First-principles data

TlSbP2Se6 [P21]; a photodiode's simulation (drift-diffusion, with HSE06's gap and AMSET on r2SCAN's bands); photodiode f_3dB 0.47 GHz; efficiency-bandwidth product 0.47 GHz; saturation current density J_sat 55.6 A/cm²; photodiode quantum efficiency (QE) at 355 nm 100 %
zirconium tungsten nitride Zr3WN6 [Iba2], wavelength: 430, thickness: 500, diameter: 20, bias: 1.2, gap: HSE06, bands: semilocal; a photodiode's simulation (drift-diffusion, with HSE06's gap and AMSET on r2SCAN's bands); photodiode f_3dB 5.77 GHz; photodiode quantum efficiency (QE) at 430 nm 99 %; efficiency-bandwidth product 5.72 GHz; saturation current density J_sat 7045.0 A/cm²